Computed values

At the DFT (r2SCAN) level, L21 Cu2ZrAl(100) shows a surface energy γ of 2.00 J/m^2.

At the DFT (r2SCAN) level, In2Ge2O7(331) (Fd-3m, cubic) (remark: may be polar) shows a surface energy γ of 1.54 J/m^2.

At the r2SCAN+rVV10 level, FeB-type TiSi(210) (Pnma, orthorhombic) shows a surface energy γ of 1.82 J/m^2.

According to DFT (r2SCAN), Mg2GaSbO6(10-17) (R3, rhombohedral) (remark: may be polar) has a surface energy γ of 1.61 J/m^2.

At the DFT (r2SCAN) level, SmZrPt6(113) (P4/mmm, tetragonal) shows a surface energy γ of 1.91 J/m^2.

According to r2SCAN+rVV10, TiNbN2(100) (P4/mmm, tetragonal) has a surface energy γ of 2.28 J/m^2.

According to DFT (r2SCAN), the (210) surface of ScCu (Pnma) has a surface energy γ of 1.44 J/m^2.

At the DFT (PBEsol) level, Sc5Pd2Ga5(013) (Immm, orthorhombic) shows a surface energy γ of 1.51 J/m^2.

At the DFT (r2SCAN) level, ordered BeCdSn2Sb0.125P3.875(010) (P1, triclinic) (remark: may be polar) shows a surface energy γ of 0.86 J/m^2.

According to DFT (r2SCAN), TaMn3(111) (Fm-3m, cubic) has a surface energy γ of 2.21 J/m^2.

According to r2SCAN+rVV10, ordered ZnSnAs1.5P0.5(10-1) (C2, monoclinic) has a surface energy γ of 0.94 J/m^2.

According to DFT (r2SCAN), BaPd3Sn2(10-11) (P6mm, hexagonal) has a surface energy γ of 0.67 J/m^2.

At the r2SCAN+rVV10 level, ScPt2Si(112) (Cmcm, orthorhombic) shows a surface energy γ of 1.94 J/m^2.

According to DFT (r2SCAN), Sr2IrO4(121) (Pbam, orthorhombic) has a surface energy γ of 1.03 J/m^2.

At the r2SCAN+rVV10 level, the (100) surface of Ca2ZnAsN (P21/m) shows a surface energy γ of 0.91 J/m^2.

At the DFT (r2SCAN) level, Ti2NbZn(111) (Fm-3m, cubic) shows a surface energy γ of 2.00 J/m^2.

According to DFT (r2SCAN), Cr2Mn3Ga(0001) (P-3m1, trigonal) has a surface energy γ of 1.66 J/m^2.

At the DFT (r2SCAN) level, the (011) surface of MgAgAl (Amm2) shows a surface energy γ of 0.91 J/m^2.

At the DFT (r2SCAN) level, Zr4PdCd(103) (P4/mmm, tetragonal) shows a surface energy γ of 1.55 J/m^2.

According to r2SCAN+rVV10, O3-NaScO2(10-14) (R-3m, rhombohedral) has a surface energy γ of 1.03 J/m^2.

According to DFT (r2SCAN), Hg(21-31) (R-3m, rhombohedral) (remark: perhaps lowered by a distortion) has a surface energy γ of 0.28 J/m^2.

At the RPBE level, L12 Pd3Au(221) shows a surface energy γ of 1.11 J/m^2.

At the DFT (r2SCAN) level, Ba3Pt(010) (Cmmm, orthorhombic) shows a surface energy γ of 0.19 J/m^2.

At the DFT (r2SCAN) level, the (321) surface of Mg4Ag3Al (Im-3m) shows a surface energy γ of 0.95 J/m^2.